Calculated properties

compound; space group; case; functional; remark; result
ordered Ba₀.₅Sr₀.₅Al₂; No. 216; substitutional Ca impurity at the Sr site (Ca_Sr), 1 in 4; PBEsol; -; mean density of states in a window of roughly ±0.4 eV centred on EF 0.515 states/eV per atom
TiCoSi; No. 189; -; r2SCAN+SOC; -; mean density of states in a window of roughly ±0.4 eV centred on EF 0.625 states/eV per atom
ordered LaAs₀.₆P₀.₂Sb₀.₂; No. 8; -; r²SCAN; -; mean density of states in a window of roughly ±0.4 eV centred on EF 0.138 states/eV per atom
CuSn₂SeS₃; No. 166; -; LDA; -; mean density of states in a window of roughly ±0.4 eV centred on EF 0.341 states/eV per atom
V₃CoNi₂Si₃; No. 156; -; HSE06; -; mean density of states in a window of roughly ±0.4 eV centred on EF 0.451 states/eV per atom
Pd6Ge2S; P31m; neutral Pd vacancy (4-fold site), 27-atom cell; PBEsol; -; mean density of states in a window of roughly ±0.4 eV centred on EF 0.386 states/eV per atom
HfZn₈; No. 139; neutral H in an interstitial position (Hᵢ), 27-atom cell; PBEsol; -; mean density of states in a window of roughly ±0.4 eV centred on EF 0.333 states/eV per atom
TaNbCo₃Al₃; No. 99; neutral vacant Al site (Va_Al) (12-fold site), 32-atom cell; r²SCAN; -; "mean density of states in a window of roughly ±0.4 eV centred on EF 0.650 states/eV per atom; near-EF spin polarization -4.14 %; total magnetic moment per cell 13.7 μB; largest local spin magnetic moment μ_spin 1.528 μB"
covellite copper monosulfide; No. 194; neutral vacant Cu site (Va_Cu) (3-fold site), 36-atom cell; HSE06; -; mean density of states in a window of roughly ±0.4 eV centred on EF 0.286 states/eV per atom
ScCu₅Ga₆Si; No. 8; close pair; HSEsol; -; mean density of states in a window of roughly ±0.4 eV centred on EF 0.214 states/eV per atom
ScMnFeB₂; No. 119; neutral N in an interstitial position (Nᵢ), 25-atom cell; v2-sregTM; -; "mean density of states in a window of roughly ±0.4 eV centred on EF 0.540 states/eV per atom; near-EF spin polarization 11.57 %; total magnetic moment per cell 12.55 μB; largest local spin magnetic moment μ_spin 1.543 μB"
HfIr₆Si₄; No. 187; neutral Hf-on-Ir antisite defect (Hf_Ir) (11-fold site), 33-atom cell; r²SCAN; -; mean density of states in a window of roughly ±0.4 eV centred on EF 0.342 states/eV per atom
V₄AlC₂; No. 63; -; GAM; -; mean density of states in a window of roughly ±0.4 eV centred on EF 0.667 states/eV per atom
RuIr6Ni; P4/mmm; neutral Ir-on-Ni antisite, 32-atom cell; r²SCAN; -; mean density of states in a window of roughly ±0.4 eV centred on EF 0.948 states/eV per atom
Y₈BTe₄Se₃; No. 166; substitutional S impurity at the Te site (S_Te) (site 1 of 2), 1 in 8; PBEsol; -; mean density of states in a window of roughly ±0.4 eV centred on EF 0.353 states/eV per atom
Nb₆SnSe₈; No. 147; substitutional S impurity at the Se site (S_Se) (6-fold site), 1 in 16; PBEsol; doubtful: the average over energy may be far from the value at the Fermi level itself, and can even change the other way; mean density of states in a window of roughly ±0.4 eV centred on EF 0.408 states/eV per atom